Simulation summary

Crystal, Space group, Functional, Result
Fr4RbP4, Cm, HSE06, theoretical direct band gap 0.84 eV
BaSrGe3, Cmmm, r2SCAN, V/N 31 A^3/atom
monoclinic Ag2Ga2TeSe3, "C2, monoclinic", HSE06, theoretical E_gap 1.4 eV
monoclinic Ti4AlSb, "C2/m, monoclinic", r2SCAN, bulk modulus K 123 GPa
Ca2PdZn3, R-3m, r2SCAN, ρλ product along the least favorable axis 11.8 ×10⁻¹⁶ Ω m²
tetragonal IrPdAs, "P4/nmm, tetragonal", r2SCAN, ρλ product along the least favorable axis 43.4 ×10⁻¹⁶ Ω m²
monoclinic AgZn3Ga4, "C2/m, monoclinic", r2SCAN, ωp 8.07 eV; root-mean-square Fermi velocity 12.0 ×10⁵ m/s; ρλ 9.63 ×10⁻¹⁶ Ω m²; minimum unscreened plasma frequency 5.89 eV; largest principal value of ωp 9.44 eV; product of resistivity and electron mean free path along the most favourable axis 7.36 ×10⁻¹⁶ Ω m²
Rb2Pa(BO3)2, R-3m, HSE06, theoretical direct band gap 2.90 eV